MgTl2Bi in #123; r2SCAN meta-GGA; magnetic moment 0.00 μB per atom
UZr3C4 in #139; r2SCAN meta-GGA; volume 13.7 Å³ per atom
RbKPtBi2 in #63; r2SCAN+rVV10; formation energy -0.44 eV per atom
NaPbP in P63mc; r2SCAN meta-GGA; electronic permittivity 10.34